Computed values

At the r2SCAN level, HfMnFe4 [F-43m] shows a largest local moment of 3.62 Bohr magnetons, a magnetization of 1.67 T, a spin polarization ratio at the Fermi energy (absolute value) of 9 % and an E(lowest non-FM order) − E(FM) of 132 meV per magnetic atom. As measured, FeCo (Pm-3m) has an ordered moment of 2.9 μB (for Fe, ordered alloy, neutron diffraction and magnetometer) and a saturation magnetisation of 2.433 T (wairauite). At the r2SCAN level, B2 FeCo [Pm-3m] shows a largest local moment of 3.10 Bohr magnetons, a magnetization of 2.46 T, a spin polarization ratio at the Fermi energy (absolute value) of 18 % and an E(lowest non-FM order) − E(FM) of 338 meV per magnetic atom. According to r2SCAN+rVV10, Cd24Be7CrSe32 [P-43m] (remark: the magnetic order is undecided) has a largest local moment of 3.39 Bohr magnetons and a magnetization of 0.03 T. At the r2SCAN+rVV10 level, Y2GaTe [Cmcm] shows a largest local moment of 0.04 Bohr magnetons, a magnetization of 0.02 T and a spin polarization ratio at the Fermi energy (absolute value) of 6 %. At the r2SCAN+U level, Fe2P2O7 [P21/c] shows a largest local moment of 3.44 Bohr magnetons, a magnetization of 0.00 T and an E(lowest non-FM order) − E(FM) of -2 meV per magnetic atom. According to r2SCAN, O3-NaTiO2 (remark: the magnetic order is undecided) has a largest local moment of 0.67 Bohr magnetons, a magnetization of 0.00 T, a spin polarization ratio at the Fermi energy (absolute value) of 0.00 % and an E(lowest non-FM order) − E(FM) of -2 meV per magnetic atom. At the r2SCANh level, Mg18Hg17MnS36 [C2] (remark: the magnetic order is undecided) shows a largest local moment of 4.32 Bohr magnetons and a magnetization of 0.03 T. According to r2SCAN, Ba3Mn2IrO9 [R-3m] has a largest local moment of 2.47 Bohr magnetons and a magnetization of 0.00 T. According to r2SCAN, Sc4Ni3Ru [Im-3m] (remark: the magnetic order is undecided) has a largest local moment of 0.10 Bohr magnetons, a magnetization of 0.00 T, a spin polarization ratio at the Fermi energy (absolute value) of 0.00 % and an E(lowest non-FM order) − E(FM) of 0.0 meV per magnetic atom. According to r2SCAN, CsGdMgS3 [Cmcm] has a largest local moment of 6.97 Bohr magnetons, a magnetization of 0.00 T and an E(lowest non-FM order) − E(FM) of -3 meV per magnetic atom. According to r2SCAN, NbMn2Pd9 [P4/mmm] has a largest local moment of 4.19 Bohr magnetons and an E(lowest non-FM order) − E(FM) of -5 meV per magnetic atom. According to r2SCAN+rVV10, Ag16PtIn15Te24Se8 [P1] has a largest local moment of 0.69 Bohr magnetons, a magnetization of 0.00 T and an E(lowest non-FM order) − E(FM) of -29 meV per magnetic atom.